First-principles data

Task: estimate the r²SCAN+U result for BaNd2NiO5 in Immm.
Answer: ρ 7.00 g cm⁻³ and energy relative to the most stable decomposition products -9 meV per atom

Q: What does r2SCAN give for TiRu5Si4 in R-3m?
A: The ρ is 8.70 g cm⁻³, the E_coh is 6.25 eV/atom and the density of states at the Fermi level is 0.079 per eV per atom.

Q: What does r2SCAN give for LiMgAl2 in Fm-3m?
A: The ρ is 1.99 g cm⁻³, the E_coh is 2.60 eV/atom and the density of states at the Fermi level is 0.356 per eV per atom.

Task: estimate the r2SCAN result for Ti2PdCu2 in P4/nmm.
Answer: ρ 7.71 g cm⁻³, energy relative to the most stable decomposition products 14 meV per atom, E_coh 4.57 eV/atom and density of states at the Fermi level 0.41 per eV per atom

Task: estimate the r2SCAN result for La2Mn2O3S2 in I4/mmm.
Answer: ρ 5.46 g cm⁻³, energy relative to the most stable decomposition products 9 meV per atom and E_coh 5.78 eV/atom

Q: What does r2SCAN give for Sc2Ni3Si4 in Cmce?
A: The ρ is 5.20 g cm⁻³, the energy relative to the most stable decomposition products is 25 meV per atom, the E_coh is 5.29 eV/atom and the density of states at the Fermi level is 0.46 per eV per atom.